Calculated properties

Li3RhAl4 (#139); r2SCAN; D_calc: 3.43 g/cm3; ΔE vs. competing phases: 42 meV/atom; cohesive energy per atom: 3.49 eV atom⁻¹; electronic DOS g(EF): 0.24 per eV per atom
KCu4S3 (#123); r2SCAN; D_calc: 4.68 g/cm3; ΔE vs. competing phases: 3 meV/atom; cohesive energy per atom: 3.68 eV atom⁻¹; electronic DOS g(EF): 0.42 per eV per atom [lab value: density 4.565 g/cm³ (tetragonal, X-ray density)]
Be3Al2Si6O18 (P6/mcc); r2SCAN; D_calc: 2.63 g/cm3; ΔE vs. competing phases: -5 meV/atom; cohesive energy per atom: 6.44 eV atom⁻¹ [lab value: density 2.7 g/cm³ (beryl, 298 K)]
LaCr4Al8 (I4/mmm); r2SCAN; D_calc: 4.27 g/cm3; ΔE vs. competing phases: 9 meV/atom; cohesive energy per atom: 3.88 eV atom⁻¹; electronic DOS g(EF): 0.27 per eV per atom
Sr2CaMoO6 (#14); r2SCAN; D_calc: 4.91 g/cm3; ΔE vs. competing phases: -23 meV/atom; cohesive energy per atom: 5.76 eV atom⁻¹
SrPd5 (#191); r²SCAN+rVV10; D_calc: 9.39 g/cm3; ΔE vs. competing phases: -5 meV/atom; cohesive energy per atom: 4.39 eV atom⁻¹; electronic DOS g(EF): 0.85 per eV per atom [lab value: density 9.266 g/cm³ (Cu5Ca type)]
TiNiPt6 (#123); r2SCAN; D_calc: 18.04 g/cm3; ΔE vs. competing phases: -9 meV/atom; cohesive energy per atom: 5.97 eV atom⁻¹; electronic DOS g(EF): 0.84 per eV per atom
AgMgGaSe3 (Cm); r²SCAN+rVV10; D_calc: 4.84 g/cm3; ΔE vs. competing phases: 37 meV/atom; cohesive energy per atom: 3.48 eV atom⁻¹
Sc2Rh5BeB2 (#127); r2SCAN; D_calc: 8.43 g/cm3; ΔE vs. competing phases: -58 meV/atom; cohesive energy per atom: 6.03 eV atom⁻¹; electronic DOS g(EF): 0.39 per eV per atom
ErNbSi (P4/nmm); r2SCAN; D_calc: 7.86 g/cm3; ΔE vs. competing phases: -35 meV/atom; electronic DOS g(EF): 0.38 per eV per atom
Ga2TeS2 (#109); r²SCAN+rVV10; D_calc: 4.34 g/cm3; ΔE vs. competing phases: -18 meV/atom; cohesive energy per atom: 3.63 eV atom⁻¹
CoAsS (Pca21); r2SCAN; D_calc: 6.39 g/cm3; ΔE vs. competing phases: 6 meV/atom [lab value: density 6.3 g/cm³ (cobaltite, specific gravity)]